the gas-phase ion-pair formation e⁻ + GaMe2(SH) → GaMe2⁺ + SH⁻ + e⁻ was studied in B2GP-PLYP-D3(BJ)//ωB97X-D3(BJ) (remark: not checked against measurements), where its thermochemical threshold energy at 0 K equals 7.51 eV.
Within ωB97M-V/SMD//B3LYP-D4 with no outer waters, [Zn(C<sub>6</sub>H<sub>4</sub>O<sub>2</sub>)(OH)(H<sub>2</sub>O)]- (solvent: water) (distorted tetrahedral, singlet, ligand bound by 2 phenolic O; ligand, in any protonation state: catecholate) is found to have a Wiberg bond order from Zn to the ligand's phenolic O of 0.17, a Wiberg bond order from Zn to hydroxide of 0.26 and a Wiberg bond order from Zn to water of 0.09.
A missing O atom (v<sub>O</sub>) in HfO<sub>2</sub> (space group Pca2<sub>1</sub>) (charge -1, spin 1/2, on the O site with 4 Hf at a mean 2.18 Å, about C1 symmetry, nucleus: O with 3 Hf at 2.04 to 2.13 Å, 4.41 Å from the atom with the most spin) was studied in r²SCAN on HSE06 geometries (remark: the electron may be partly the host's own; in a test radical the isotropic part was over 25% off the all-electron value), where its isotropic ¹⁷O hyperfine coupling a equals -7.83 MHz and its axial ¹⁷O hyperfine coupling b (A∥ = a + 2b) equals -1.95 MHz.
A surface Ru atom (bonded to 6 Al and 4 Ru, and to Cl of the adsorbate; 0.1 Å above the adsorbate-free surface's top heavy atom) beside intact adsorbed SiMe3Cl on bare RuAl(110) surface (1.00 nm⁻² coverage) was studied in PBEsol ΔSCF on r²SCAN+rVV10 geometries (remark: its lab check passed, but had no case like this; at best metastable, as a reacted form is lower), where its core-level Ru 3d5/2 binding-energy shift (relative to the substrate's own line) equals 0.06 eV.
Ga substituting for Si at the interstitial-type Frank partial in Si (space group Fd-3m) (Burgers vector 1/3⟨111⟩, line along ⟨110⟩, fault plane (111), core structure: 5/7 ring, with every atom fourfold, one defect per 15.4 Å of line) was studied in DFT-r2SCAN (remark: not checked against measurements), where its transition level above the bulk valence band (0/-1, at the core) equals 0.29 eV.
Within DFT-r2SCAN, interstitial N<sub>2</sub> in low-density a-InGaZnO<sub>4</sub> (5.53 g/cm³) (averaged over sites bordering voids, Fermi level at the bottom of the conduction band, N<sub>2</sub> gas as reference) (remark: a learned potential made the glass; not checked against measurements; without dispersion) is found to have a formation energy (charge 0) of 0.28 eV.
Substitutional Y on the C site (Y<sub>C</sub>) in 4H-SiC (4H crystal with 1E20 cm-3 defects of charge +3, Y shifted off the k-type C site as in a vacancy-interstitial complex, carrier-phonon scattering omitted, orientation-averaged) was studied in PBEsol (partly with r²SCAN force constants) + T-matrix and Boltzmann transport (remark: the same calculation in r2SCAN missed its lab check on dopants that give free carriers; the defect's scattering is probably a little low; from a small supercell, whose images affect the defect strongly; sensitive to a small gap between the defect's levels), where its lattice thermal conductivity at 200 K equals 175 W/(m K), its lattice thermal conductivity at 400 K equals 87.7 W/(m K) and its lattice thermal conductivity at 600 K equals 64.2 W/(m K).
Within a collision-limit estimate on ωB97M(2)//PBE0-D3(BJ), the gas-phase reaction TiCl(NMe2)3 → Ti(NMe2)3 + Cl (remark: not checked against measurements) is found to have a log10 of an upper bound on the high-pressure rate constant in s⁻¹ (200 °C) of -36.8, a log10 of an upper bound on the high-pressure rate constant in s⁻¹ (300 °C) of -27.4 and a log10 of an upper bound on the high-pressure rate constant in s⁻¹ (400 °C) of -20.8.
Within transition-state theory on HSE06-D3(BJ)//r²SCAN+rVV10, the reaction [C11H19O2]* + Ru(tmm)(CO)3 → [C11H19O2]Ru(tmm)(CO)2* + CO (Ru(tmm)(CO)3 = tricarbonyl(trimethylenemethane)ruthenium) at a full inhibitor layer of 2,2,6,6-tetramethyl-3,5-heptanedione (enol) (bound by Hthd + NH2* → C11H19O2* + NH3; 1.7 per nm²), less one molecule per cell, on amorphous Si<sub>3</sub>N<sub>4</sub> with 4.3 NH<sub>2</sub> and 4.3 NH per 100 Å² of surface (1.16 nm² surface unit cell, gas-phase pressure of 10 Pa) (remark: not checked against measurements; an unconfirmed saddle; its edge-sharing tetrahedra may be unusually reactive; one patch of a glass that a learned potential made; the reference layer relaxed to a lower form; the slab has a lower form; with estimated vibrations) is found to have a log10 of the rate constant of the reaction from the adsorbed state in s⁻¹ (250 °C) of -8.6.
Within B2GP-PLYP-D3(BJ)//ωB97X-D3(BJ), IrH(CO)⁻ formation from gaseous IrH(CO)<sub>2</sub> by electron-induced dipolar dissociation with loss of CO⁺ (remark: not checked against measurements; includes a large, rough spin-orbit shift) is found to have a thermochemical threshold energy at 0 K of 14.13 eV.
Within DFT-r2SCAN, one F atom replacing one O atom in amorphous In-Ga-Zn oxide (In:Ga:Zn atomic ratio 1:3:2) (charge state +1, F⁻ ion bound to Ga (1.99 Å), Ga (2.04 Å) and Ga (2.12 Å)) (remark: a learned potential made the glass) is found to have a highest harmonic wavenumber of the defect's atoms, with the host held of 357 cm-1 and a Bader charge of that F of -0.80 e.
Within HISS, O vacancy near the amorphous ZrO<sub>2</sub>/amorphous Al<sub>2</sub>O<sub>3</sub> interface (interface 2, depth 4.2 Å into a-Al<sub>2</sub>O<sub>3</sub>, 3 aluminum neighbors) (remark: one site in one model; includes a wider rearrangement of the stack; a lower structure may be missing; the same calculation in HSE06 missed its lab check) is found to have a transition level above valence band of amorphous ZrO2 (+2/0) of 5.10 eV.
TaPt3 (space group P21/m) (r2SCAN structure, axes a < b < c) was studied in DFT-r2SCAN, where its mean Fermi velocity equals 4.03 ×10⁵ m/s.
Within PBE0-D3(BJ)//ωB97X-D3(BJ), the gas-phase DEA channel HfCl<sub>4</sub>(thf) + e⁻ → Cl⁻ + HfCl<sub>3</sub>(thf) (thf: tetrahydrofuran) (remark: not checked against measurements) is found to have a thermochemical threshold energy at 0 K of 1.59 eV.
[V(OH)(H<sub>2</sub>O)<sub>5</sub>]⁺ dissolved in water (octahedral, S = 3/2) was studied in B3LYP-D4/C-PCM with 12 explicit outer waters, where its mean bond length from V to hydroxide equals 2.116 Å, its mean bond length from V to water equals 2.191 Å, its mean number of hydrogen bonds donated to the outer waters equals 10.3 and its mean number of hydrogen bonds accepted from the outer waters equals 6.
SiH<sub>2</sub>F<sub>2</sub> adsorbed on the Si-terminated CoSi<sub>2</sub>(111) surface was studied in detailed balance with unit sticking on rev-vdW-DF2 (remark: this method missed its lab check on binding energies), where its log10 of the desorption rate constant in s⁻¹ (200 °C) equals 13.2, its log10 of the desorption rate constant in s⁻¹ (300 °C) equals 13.4 and its log10 of the desorption rate constant in s⁻¹ (400 °C) equals 13.6.
A Ga atom (neighbours O at 1.81, 1.83 and 1.89 Å; nearest metal In at 2.97 Å; 1.86 Å from the defect) with the most spin in its sphere at an O vacancy (charge +1; the missing O was bonded to 3 In and 1 Ga; nearest metals Ga at 1.9 Å, In at 2.1 Å, In at 2.4 Å, In at 2.5 Å and In at 3.7 Å) in amorphous InGaO_x (In/Ga = 3/1) was studied in HSE06 on r²SCAN geometries (remark: not checked against measurements; a learned potential made the glass; this method's Ga and In couplings were 30 to 70% too small in two measured radicals; the isotropic part lacks core polarization; this form is never the stable one in HSE06), where its isotropic ⁶⁹Ga hyperfine coupling equals 977 MHz, its principal ⁶⁹Ga hyperfine value (smallest in size) equals 924 MHz, its principal ⁶⁹Ga hyperfine value (middle in size) equals 927 MHz and its principal ⁶⁹Ga hyperfine value (largest in size) equals 1081 MHz.
the gas-phase reaction Hf(NHtBu)4 → Hf(NH2)(NHtBu)3 + Me2C=CH2 was studied in PBE0-D3(BJ) (remark: not checked against measurements), where its activation enthalpy at 298 K (one step) equals 281.5 kJ/mol and its activation entropy at 298 K and 1 bar (one step) equals 2 J/(mol K).
Within r²SCAN+rVV10, the layered Ruddlesden-Popper perovskite Ca<sub>4</sub>Zr<sub>3</sub>O<sub>10</sub> (stress-free P21/c crystal, undistorted RP cell directions, a no longer than b) (remark: not checked against measurements; the Ruddlesden-Popper cell can't hold tilts that may lower it) is found to have a mean bond angle at the anions that join octahedra of 145.5 degrees and a largest deviation of a cell angle from 90° of 1.8 degrees.
the 8-formula-unit SrTiO<sub>3</sub> perovskite supercell with 1 Sn substituted for Ti (stress-free, space group R3, pseudocubic axes a ≤ b ≤ c) was studied in PBEsol on r²SCAN+rVV10 geometries (remark: not checked against measurements), where its mean Born effective charge of Sr along a equals 2.55 e, its mean Born effective charge of Sr along b equals 2.55 e, its mean Born effective charge of Sr along c equals 2.55 e, its mean Born effective charge of Ti along a equals 6.77 e, its mean Born effective charge of Ti along b equals 6.77 e and its mean Born effective charge of Ti along c equals 6.77 e.
The reaction HfCp(NMe2)3 → C11H22HfN3* + H* (by C-H scission; HfCp(NMe2)3 = (cyclopentadienyl)tris(dimethylamido)hafnium) at a full inhibitor layer of N,N-dimethylaniline (bound by PhNMe2 → C8H10N* + ½ H2; 2.0 per nm²), less one molecule per cell, on bare W(110) slab (in-plane cell area 1.48 nm²) was studied in r²SCAN+rVV10 (remark: not checked against measurements), where its transition-state energy (relative to the separated reactants) equals -1.53 eV, its activation barrier (from the adsorbed state) equals 0.62 eV, its shift of the transition-state energy by the inhibitor (inhibited less uninhibited surface, each at its best site) equals 1.68 eV and its reaction energy (from the separated reactants to the adsorbed products) equals -2.73 eV.
CH<sub>3</sub>NH* → CH<sub>3</sub>N* + H* on Rh(111) was studied in harmonic transition-state theory on r²SCAN+rVV10//rev-vdW-DF2 (remark: the same calculation in rev-vdW-DF2 missed its lab check on barriers; the slab's lower magnetic state isn't used), where its log10 of the forward rate constant in s⁻¹ (200 °C) equals 5.8, its log10 of the forward rate constant in s⁻¹ (300 °C) equals 7.2, its log10 of the forward rate constant in s⁻¹ (400 °C) equals 8.1 and its log10 of the backward rate constant in s⁻¹ (300 °C, per site at unit coverages) equals 1.2.
gaseous PtI3 (name: platinum triiodide) was studied in CCSD(T)//ωB97X-D3(BJ) (remark: not checked against measurements; includes a large, rough spin-orbit shift; probably a little low, as the bonds to iodine come out too short), where its anion vertical detachment energy equals 3.88 eV.
Within ωB97M-V/SMD//B3LYP-D4, the aqueous oxidation of the Si-Si bond of SiH2-SiH2 in the ring SiH2(SiH2)3 (a cluster model of amorphous silicon) by HO2⁻ (3 additional explicit water molecules, 1 M etchant, stepwise oxidation) (remark: this method missed its lab check) is found to have a gas-phase electronic part of the Gibbs energy barrier at 25 °C of 67.8 kJ/mol, a continuum solvation part of the Gibbs energy barrier at 25 °C of -17.0 kJ/mol, a zero-point part of the Gibbs energy barrier at 25 °C of -7.7 kJ/mol, a thermal enthalpy part of the Gibbs energy barrier at 25 °C of 1.6 kJ/mol and an entropic (-TΔS) part of the Gibbs energy barrier at 25 °C of -4.7 kJ/mol.
Within ωB97M-V/SMD//B3LYP-D4 with 12 explicit outer waters, [La(H<sub>2</sub>O)<sub>9</sub>]³⁺ + H<sub>2</sub>PO<sub>4</sub>⁻ ⇌ [La(H<sub>2</sub>PO<sub>4</sub>)(H<sub>2</sub>O)<sub>8</sub>]²⁺ + H<sub>2</sub>O in water (ligand, in any protonation state: phosphate) (remark: this method missed its lab check; the method's mean absolute error on like measurements is 1.8 log units) is found to have a log10 of the binding constant at 25 °C of 1.4 and a standard Gibbs energy of reaction at 25 °C of -8.0 kJ/mol.
Mo(CH<sub>2</sub>CHCHCH)* → Mo* + CH<sub>2</sub>CHCHCH* on the Mo(110) surface was studied in harmonic transition-state theory on r²SCAN+rVV10//rev-vdW-DF2 (remark: the same calculation in rev-vdW-DF2 missed its lab check on barriers), where its log10 of the forward rate constant in s⁻¹ (200 °C) equals 5.0, its log10 of the forward rate constant in s⁻¹ (300 °C) equals 6.3, its log10 of the forward rate constant in s⁻¹ (400 °C) equals 7.2 and its log10 of the backward rate constant in s⁻¹ (300 °C, per site at unit coverages) equals 5.7.
monoclinic Hf<sub>0.5</sub>Zr<sub>0.5</sub>O<sub>2</sub> of space group P21/c doped with La (12.5% of cation sites) and Ge (6.25% of cation sites), compensated by vacancies on 3.12% of O sites (fully relaxed Hf<sub>13</sub>Zr<sub>13</sub>La<sub>4</sub>Ge<sub>2</sub>O<sub>62</sub> supercell, one special quasi-random structure) was studied in HSE06 on r²SCAN+rVV10 geometries (remark: not checked against measurements), where its calculated band gap (counting any defect levels) equals 4.97 eV.
the gas-phase abstraction MoO2I2 + H → MoO2I + HI was studied in ωB97M-V//ωB97X-D3(BJ) (remark: this method missed its lab check on transition metals' reaction enthalpies), where its reaction enthalpy at 298 K equals -32.9 kJ/mol, its Gibbs energy of reaction at 100 °C and 1 bar equals -54.9 kJ/mol, its Gibbs energy of reaction at 200 °C and 1 bar equals -60.7 kJ/mol, its Gibbs energy of reaction at 300 °C and 1 bar equals -66.1 kJ/mol and its Gibbs energy of reaction at 400 °C and 1 bar equals -71.3 kJ/mol.
Within HSE06 on r²SCAN geometries, an In atom (bonded to 6 O at 2.08 to 2.30 Å) in amorphous In-Ga-Zn-O (In:Ga:Zn = 3:1:1) (pristine, quenched model 3) (remark: such values missed their lab check, which had only other elements; a learned potential made the glass) is found to have a quadrupole coupling C_Q of ¹¹⁵In of -197 MHz.
the reaction Ta(Cp)* + H* → Ta* + CpH* on Si-terminated TaSi2(10-12) was studied in RPBE//rev-vdW-DF2 (remark: the saddle is only one stage's, and another may be higher; DFT didn't follow the whole path), where its activation barrier from the separately adsorbed reactants equals 4.03 eV.
tetragonal P42/nmc Hf<sub>0.5</sub>Zr<sub>0.5</sub>O<sub>2</sub> with Co substituting 3.12% of the cation sites and charge-compensating vacancies on 1.56% of the O sites (fully relaxed Zr<sub>16</sub>Hf<sub>15</sub>CoO<sub>63</sub> supercell, one special quasi-random structure) was studied in HSE06 on r²SCAN+rVV10 geometries (remark: not checked against measurements), where its highest filled level relative to the polar Pca21 phase's (aligned at the anions) equals 0.07 eV and its lowest empty level relative to the polar Pca21 phase's (aligned at the anions) equals 0.38 eV.
Within r²SCAN+rVV10, Ti_3 cluster on monolayer WSe<sub>2</sub> (most stable structure that is 3D or stands on the surface) is found to have a shortest Ti-Ti distance within the cluster of 2.32 Å, a shortest distance to a surface Se atom of 2.67 Å, a net Bader charge on the cluster of 1.05 e, a net Hirshfeld spin moment on the cluster of 4.3 μB and an adhesion energy against the free cluster frozen in this shape (positive if bound) of 2.13 eV.